{"formula": "LiCuInAlTe3S", "sg": "P1", "xc": "PET-OMAD-S+D3(BJ) (machine-learned potential)", "atomic volume [A^3/atom]": 25.6}
{"formula": "TiTaHfRu3", "sg": "P3m1", "xc": "HSE06", "atomic volume [A^3/atom]": 15.5}